Computed values

Q: What does HSE give for Ni_Mg in rock-salt magnesium oxide (charge 0, spin 1, about Oh symmetry, nucleus: Ni with 6 O at 2.11 Å, part of the defect and with the most spin) (remark: transition-metal guests' couplings missed their lab check; much of the isotropic part may be the PAW potential's error; the orbital term is left out, and may be large)?
A: The smallest-magnitude principal value of the ⁶¹Ni hyperfine tensor is 74.5 MHz, the nickel-61 hyperfine interaction tensor eigenvalue of second-largest magnitude is 74.5 MHz, the ⁶¹Ni A-tensor principal value of greatest magnitude is 74.5 MHz and the core-polarization contribution to the ⁶¹Ni isotropic hyperfine coupling constant is 85.9 MHz.